Computed values

the reaction IrF6* → IrF5* + F* on Ir(211) precovered with 7.3 O per nm², 1.09 nm² cell | harmonic transition-state theory on optB88-vdW//rev-vdW-DF2 (remark: the same calculation in rev-vdW-DF2 missed its lab check on clean surfaces' barriers; the layer rearranges into a higher form than its reference, and a lower one may exist; any barrier to entering the layer is left out; may be too fast, as any rise to the separated fragments isn't counted) | log10(reaction probability per collision from the gas) at 300 °C, site blocking by the layer ignored 0.0
GeCl₄(ads) on bare monoclinic-phase ZrO₂(-111), coverage 0.75 per nm², reacted: split into GeCl3 (on O and Zr) and Cl (on Zr), 1 Ge-Cl bond opened | ωB97M-V//r2SCAN+rVV10 (remark: not checked against measurements; other products may be lower) | energy of reactive adsorption from the gas phase, negative for exothermic adsorption -2.67 eV
SiO₂ film on (11-20)-oriented 4H-SiC, Si atom (bonded to 2 O at 1.64 to 1.66 Å, 1 C at 1.97 Å and 1 Si at 2.52 Å; 1.3 Å from the defect's centre; 0.8 Å into the amorphous SiO2 from the interface) at an O vacancy with added H (charge -1; 0.8 Å into the amorphous SiO2 from the interface) in a stack | HSE06 (remark: one small model of the interface; its carriers may lie in a trap of the stack's own; the passivant doesn't stay bonded at the defect) | q_IAO(Si) in the ground state 1.23 e
bare m-HfO₂(-111) surface, Si atom (bonded to 3 H and N, and to O of the surface) of intact adsorbed SiH3(NiPr2), adsorbate coverage of 0.76 per nm² | r2SCAN ΔSCF on r2SCAN+rVV10 geometries (remark: not checked against measurements; at best metastable, as a reacted form is lower) | Si 2p3/2 binding energy shift relative to Si bonded to 3 H and N in gas-phase SiH₃(NiPr₂) -0.69 eV | initial-state Si 2p3/2 core-level binding-energy shift (reference: Si bonded to 3 H and N in gaseous SiH₃(NiPr₂)) 0.78 eV | Si 2p3/2 core-level shift, final-state (screening) term, referenced to Si bound to 3 H and N in gaseous SiH₃(NiPr₂) -1.47 eV
tetragonal rutile SnO₂, Hg dopant on a Sn site, charge 0, spin 1, about D2h symmetry, nucleus: Sn with 6 O at 2.06 to 2.07 Å, 5.73 Å from the atom with the most spin, mean of 8 alike | HSE06 (remark: the isotropic part lacks core polarization) | isotropic ¹¹⁹Sn hyperfine coupling constant A_iso 6.95 MHz | anisotropic ¹¹⁹Sn hyperfine coupling constant b (A∥ = a + 2b) -0.18 MHz
alpha-quartz SiO₂, B–P complex (B_Si–P_Si), total magnetization (μB): 1 for q = -1, 0 for q = -2, metastable minimum for q = -2 | HISS (remark: one charge is never the lowest (negative U); the pair isn't bound at some charges; such values missed their lab check) | free-to-bound emission linewidth at 0 K (hole capture in charge state -2) 0.68 eV
Si–H bond cleavage in the silicon cluster model Si(SiH₃)₂F-H by NH₂O⁻ in aqueous solution, associative alternative to the lowest reaction path identified, at 1 M etchant with 3 more explicit waters | DLPNO-CCSD(T)/CBS//B3LYP-D4 plus ωB97M-V/SMD solvation (remark: this method missed its lab check; rough, as a constrained structure stands in for a saddle) | largest free energy barrier at 25 °C measured from the reactants or any preceding minimum 87.3 kJ/mol
amorphous Ga-Zn oxide (Ga:Zn = 1:5), O atom (neighbours Zn at 1.93 Å (which has 3 O), Zn at 1.97 Å (4 O), Zn at 2.01 Å (4 O), Zn at 2.02 Å (4 O); 2.79 Å from the defect) at an O vacancy (charge 0; the missing O was bonded to 5 Zn; nearest metals Zn at 1.9 Å, Zn at 2.0 Å, Zn at 2.1 Å, Zn at 2.4 Å and Zn at 2.6 Å) | r2SCAN with a full core hole (remark: such values missed their lab check; a learned potential made the glass) | change in oxygen K-edge X-ray absorption onset energy from that of the same atom without the defect -0.16 eV | O K-edge absorption centroid shift relative to the same atom without the defect -0.04 eV